Simulation summary

HSE06+D3(BJ) predicts that ordered In₀.₇₅Ga₀.₂₅S (Cm) (+2% (100) biaxial strain, out-of-plane dimension fixed) has a calculated Eg of 1.40 eV.